Simulation summary

[HSE06] HfZrO4 (hafnium zirconium oxide) (#7), point defect C_O, O position, neighbour shell 1 Hf + 2 Zr averaging 2.11 Å, spin moment 0 μB at q = 0, 1 μB at q = -1, metastable at q = -1 (remark: one charge is never the lowest (negative U)): transition level above valence band (0/-1) = 3.19 eV, transition level below conduction band (0/-1) = 2.43 eV